Computed values

InGaZnO₄ (amorphous), In atom (with a share of the trapped electrons; neighbours O at 2.09, 2.12 and 2.19 Å; nearest metal Zn at 2.65 Å; 1.49 Å from the defect) at an O vacancy (charge 0; the missing O was bonded to 1 In and 3 Zn; nearest metals In at 1.5 Å, Zn at 2.0 Å, Zn at 2.1 Å, Zn at 2.2 Å and Ga at 3.9 Å); r²SCAN (remark: not checked against measurements; a learned potential made the glass; with the core hole its sign may differ); initial-state In 1s binding-energy shift (relative to its element's mean in the defect-free film): 0.46 eV; initial-state In 1s binding-energy shift (relative to the same atom without the defect): 0.64 eV